Computed values

Compound & Symmetry & Case & Functional & Remark & Result & experiment \\
\hline
HgGaAlTe3Se & P1 & - & SevenNet-l3i5+D3(BJ) (machine-learned potential) & - & elastic Debye temperature θ$_D$ 172.7 K & - \\
BaAg2SnO4 & I222 & - & HSE06 hybrid DFT & - & wavenumber of the lowest-lying optical phonon at the Brillouin zone centre (negative if imaginary) 49.74 1/cm & - \\
LaSc3O6 & R-3 & on the lattice of YSc3O6 & PBEsol0+SOC & - & calculated energy gap 6.48 eV & - \\
monoclinic K$_2$AcLaO$_4$ & P2/m & - & DFT (PBEsol) & - & effective mass of electrons 0.47 m_0 & - \\
monoclinic YNbSe$_4$ & C2/c & under biaxial strain of -1% in the (010) plane & PET-MAD-S 1.6 (machine-learned potential) & - & energy difference ΔE with respect to the unstrained lattice 2.055 meV per atom; mean in-plane stress σ$_∥$ (positive = tensile) -1.306 GPa & - \\
tetragonal MgNi$_2$Si$_2$ & I4/mmm & - & PET-OMat-S (machine-learned potential) & - & bulk modulus 122 GPa & - \\
NbMo2Se2Te4 & P3m1 & -1.5% biaxial strain in the (0001) plane & r2SCAN+rVV10 & - & lattice strain perpendicular to the (0001) planes 0.764 % & - \\
MgZn2Cd3Se3Te3 & Cm & - & r2SCAN meta-GGA & - & effective mass of electrons 0.13 m_0 & - \\
monoclinic Co$_2$NiFe$_3$ & C2/m & - & DFT-LDA & doubtful: it includes the strain energy of another functional's geometry & formation energy 0.07 eV/atom & - \\
BaAgSnSb & Cmcm & - & rMS-RPBEl & doubtful: it includes the strain energy of another functional's geometry & formation energy -0.59 eV/atom & - \\
rhombohedral Ni$_2$Ag$_3$ & R$\bar{3}$m & - & PET-OMat-S (machine-learned potential) & - & atomic volume 14.9 Å³/atom & - \\
trigonal MgTiCu$_2$Ga$_2$ & P$\bar{3}$m1 & - & PET-OMAD-S (machine-learned potential) & - & atomic volume 14.9 Å³/atom & - \\
Ga2Al2BP5 & R3m & - & PET-OMAD-S (machine-learned potential) & without LO-TO splitting & top zone-centre optical mode 711 1/cm & - \\
trigonal PtAl & P3m1 & - & r2SCAN meta-GGA & - & ρ$_{calc}$ 12.17 g cm⁻³; average nearest-neighbor distance 2.543 Å; a 2.918 Å; length of lattice vector c 12.33 Å; average Pt-site bond length (12 nearest neighbors) 2.800 Å & PtAl (P213): density 12.8 g/cm³ (X-ray) \\
orthorhombic MgHgS$_2$ & Pmc2$_1$ & - & r2SCAN+D3(BJ)-ATM & - & hole eff. mass (directional harmonic avg.) 0.572 m_0 & - \\
monoclinic MgZnGe$_2$As$_4$ & Pc & - & r2SCAN+rVV10 & - & formation energy -0.26 eV/atom & - \\